Simulation summary

Cu7Ge (space group Fm-3m, no. 225)
functional: hybrid DFT (HSE06)
VRH shear modulus G: 53.95 GPa
Young's modulus E in the Hill approximation: 141.9 GPa
elastic modulus C11: 164.9 GPa
elastic modulus C12: 109.5 GPa
elastic modulus C44: 84.09 GPa
polycrystalline Poisson's ratio ν (Hill average): 0.315

CuBrCl (space group P21/m, no. 11)
functional: r2SCAN+D3(BJ)
remark: doubtful
VRH shear modulus G: 11.13 GPa
Young's modulus E in the Hill approximation: 28.14 GPa
maximum site-projected spin moment: 0.529 Bohr magnetons
polycrystalline Poisson's ratio ν (Hill average): 0.264

GaIn3Mg2O8 (space group R-3m, no. 166)
functional: PET-OMAD-S (machine-learned potential)
VRH shear modulus G: 57.07 GPa
Young's modulus E in the Hill approximation: 151.2 GPa
elastic modulus C11: 228.7 GPa
elastic modulus C12: 104.8 GPa
elastic modulus C13: 99.34 GPa
elastic modulus C33: 232.9 GPa

Zr2CTe (space group P63/mmc, no. 194)
functional: PET-MAD-S 1.6 (machine-learned potential)
VRH shear modulus G: 89.49 GPa
Young's modulus E in the Hill approximation: 218.2 GPa
elastic modulus C11: 237.6 GPa
elastic modulus C12: 65.32 GPa
elastic modulus C13: 79.91 GPa
elastic modulus C33: 241.9 GPa

Ag2RuSc3 (space group P4/mmm, no. 123)
functional: PET-OMat-S (machine-learned potential)
VRH shear modulus G: 38.60 GPa
Young's modulus E in the Hill approximation: 101.6 GPa
elastic modulus C11: 150.0 GPa
elastic modulus C12: 66.02 GPa
elastic modulus C13: 70.25 GPa
elastic modulus C33: 119.7 GPa

ScZrIr2 (space group P4/mmm)
functional: MACE-MPA-0 (machine-learned potential)
remark: doubtful: it relaxed to a cell whose proportions differ from the given one's by over 8%
VRH shear modulus G: 35.16 GPa
Young's modulus E in the Hill approximation: 98.27 GPa
elastic modulus C11: 175.2 GPa
elastic modulus C12: 137.7 GPa
elastic modulus C13: 164.3 GPa
elastic modulus C33: 199.9 GPa

BiBa (space group P-6m2, no. 187)
functional: PET-OMAD-S (machine-learned potential)
VRH shear modulus G: 13.94 GPa
Young's modulus E in the Hill approximation: 35.46 GPa
elastic modulus C11: 41.41 GPa
elastic modulus C12: 23.24 GPa
elastic modulus C13: 11.71 GPa
elastic modulus C33: 57.03 GPa

CaNaP (space group F-43m, no. 216)
functional: DFT (LDA)
VRH shear modulus G: 25.54 GPa
Young's modulus E in the Hill approximation: 64.00 GPa
elastic modulus C11: 83.35 GPa
elastic modulus C12: 23.05 GPa
elastic modulus C44: 22.86 GPa

AlCuCo2 (space group I4/mmm, no. 139)
functional: PET-OMat-S (machine-learned potential)
VRH shear modulus G: 62.70 GPa
Young's modulus E in the Hill approximation: 166.1 GPa
elastic modulus C11: 217.2 GPa
elastic modulus C12: 144.3 GPa
elastic modulus C13: 133.4 GPa
elastic modulus C33: 178.2 GPa

GaAl2Mn6Si3 (space group Immm, no. 71)
functional: MACE-MPA-0 (machine-learned potential)
VRH shear modulus G: 61.25 GPa
Young's modulus E in the Hill approximation: 157.1 GPa
highest Γ-point phonon frequency of the simulation cell: 294.6 cm⁻¹
polycrystalline Poisson's ratio ν (Hill average): 0.282
aggregate compressional wave velocity VP: 5.810 km/s
polycrystalline transverse sound velocity: 3.201 km/s

CuScBaTe3 (space group Cmcm, no. 63)
functional: DFT (PBEsol)
VRH shear modulus G: 24.18 GPa
Young's modulus E in the Hill approximation: 61.30 GPa
polycrystalline Poisson's ratio ν (Hill average): 0.268
aggregate compressional wave velocity VP: 3.506 km/s
polycrystalline transverse sound velocity: 1.975 km/s
θD^el: 215.3 K

GaPt6Sb (space group Fm-3m, no. 225)
functional: PET-OMat-S (machine-learned potential)
VRH shear modulus G: 43.91 GPa
Young's modulus E in the Hill approximation: 122.5 GPa
elastic modulus C11: 238.3 GPa
elastic modulus C12: 173.8 GPa
elastic modulus C44: 53.97 GPa
polycrystalline Poisson's ratio ν (Hill average): 0.395

Mo2ZrSiC4 (space group P3m1, no. 156)
functional: PET-OMat-S (machine-learned potential)
VRH shear modulus G: 72.68 GPa
Young's modulus E in the Hill approximation: 192.9 GPa
elastic modulus C11: 322.9 GPa
elastic modulus C12: 185.1 GPa
elastic modulus C13: 110.2 GPa
elastic modulus C33: 253.8 GPa

CuAg3Cl4 (space group I-42m, no. 121)
functional: MACE-MPA-0 (machine-learned potential)
VRH shear modulus G: 3.72 GPa
Young's modulus E in the Hill approximation: 10.79 GPa
elastic modulus C11: 38.15 GPa
elastic modulus C12: 33.60 GPa
elastic modulus C13: 33.26 GPa
elastic modulus C33: 37.97 GPa

In4PAs2Sb (space group I-42m, no. 121)
functional: DFT (PBEsol)
VRH shear modulus G: 25.94 GPa
Young's modulus E in the Hill approximation: 67.12 GPa
elastic modulus C11: 77.26 GPa
elastic modulus C12: 42.78 GPa
elastic modulus C13: 43.09 GPa
elastic modulus C33: 76.22 GPa

tetragonal SiS2 (space group I-42d)
functional: DFT (PBEsol)
VRH shear modulus G: 19.41 GPa
Young's modulus E in the Hill approximation: 46.99 GPa
elastic modulus C11: 54.58 GPa
elastic modulus C12: -3.38 GPa
elastic modulus C13: 26.60 GPa
elastic modulus C33: 48.32 GPa

AlMgGa4Ni6 (space group I4/mmm, no. 139)
functional: MACE-MPA-0 (machine-learned potential)
VRH shear modulus G: 42.56 GPa
Young's modulus E in the Hill approximation: 116.2 GPa
elastic modulus C11: 232.3 GPa
elastic modulus C12: 67.28 GPa
elastic modulus C13: 130.4 GPa
elastic modulus C33: 169.4 GPa

GaInNAs (space group Pmc21, no. 26)
functional: PET-OMat-S (machine-learned potential)
VRH shear modulus G: 36.28 GPa
Young's modulus E in the Hill approximation: 94.87 GPa
polycrystalline Poisson's ratio ν (Hill average): 0.308
HV (empirical estimate): 5.478 GPa
aggregate compressional wave velocity VP: 4.722 km/s
polycrystalline transverse sound velocity: 2.489 km/s

Zr2GeN (space group P63/mmc, no. 194)
functional: SevenNet-l3i5 (machine-learned potential)
VRH shear modulus G: 64.14 GPa
Young's modulus E in the Hill approximation: 172.2 GPa
elastic modulus C11: 268.3 GPa
elastic modulus C12: 148.5 GPa
elastic modulus C13: 144.5 GPa
elastic modulus C33: 232.7 GPa

Zn5S3Te2 (space group C2, no. 5)
functional: Stillinger-Weber (force field)
VRH shear modulus G: 34.70 GPa
Young's modulus E in the Hill approximation: 92.04 GPa
highest Γ-point phonon frequency of the simulation cell: 438.9 cm⁻¹
polycrystalline Poisson's ratio ν (Hill average): 0.326
aggregate compressional wave velocity VP: 5.282 km/s
polycrystalline transverse sound velocity: 2.682 km/s

RuMo (space group Pmma, no. 51)
functional: PET-OMAD-S (machine-learned potential)
VRH shear modulus G: 103.0 GPa
Young's modulus E in the Hill approximation: 275.8 GPa
polycrystalline Poisson's ratio ν (Hill average): 0.339
aggregate compressional wave velocity VP: 6.080 km/s
polycrystalline transverse sound velocity: 2.998 km/s
θD^el: 413.0 K

Mo5Ta2 (space group I4/mmm, no. 139)
functional: PET-MAD-S 1.6 (machine-learned potential)
VRH shear modulus G: 93.52 GPa
Young's modulus E in the Hill approximation: 237.5 GPa
elastic modulus C11: 303.4 GPa
elastic modulus C12: 108.1 GPa
elastic modulus C13: 106.0 GPa
elastic modulus C33: 298.5 GPa

Pd4MoW (space group P4/mmm, no. 123)
functional: EAM (force field)
VRH shear modulus G: 29.84 GPa
Young's modulus E in the Hill approximation: 83.77 GPa
elastic modulus C11: 215.2 GPa
elastic modulus C12: 90.75 GPa
elastic modulus C13: 131.3 GPa
elastic modulus C33: 166.6 GPa

Mo2VTa (space group Cmmm, no. 65)
functional: PET-OMat-S (machine-learned potential)
VRH shear modulus G: 67.60 GPa
Young's modulus E in the Hill approximation: 184.0 GPa
polycrystalline Poisson's ratio ν (Hill average): 0.361
aggregate compressional wave velocity VP: 5.276 km/s
polycrystalline transverse sound velocity: 2.462 km/s
θD^el: 329.1 K